Crystal  System  Method  Remark  Result
S at the Σ5 (210)[001] symmetric tilt grain boundary in bcc Mo  substituting for Mo, 1.13 solute atoms per nm²  PBEsol + Landauer transport  the same calculation in r2SCAN missed its lab check on pure metals' clean boundaries; may not be converged  impurity-induced excess boundary resistance (resistance × area) 0.002 fΩ m²; specific resistance (resistance × area) 0.909 fΩ m²; average reflection probability R 53.3 %; Landauer conductance per unit area 0.5855 ×10¹⁵ S/m²
interstitially dissolved oxygen at the asymmetric 77° boundary between (9 $\bar{5}$ $\bar{4}$ $\bar{3}$) and ($\bar{3}$ 8 $\bar{5}$ $\bar{7}$) facing planes in hcp ruthenium  MLIP stability rank 1/116 (rank 1 most stable), solute coverage 1.09 atoms/nm²  r2SCAN + Landauer transport  this method missed its lab check on pure metals' clean boundaries  impurity-induced excess boundary resistance (resistance × area) 0.039 fΩ m²; specific resistance (resistance × area) 0.743 fΩ m²; electron reflection coefficient R (mean), (9 $\bar{5}$ $\bar{4}$ $\bar{3}$) side incidence 52.4 %; electron reflection coefficient R (mean), ($\bar{3}$ 8 $\bar{5}$ $\bar{7}$) side incidence 56.0 %; Landauer conductance per unit area 0.7294 ×10¹⁵ S/m²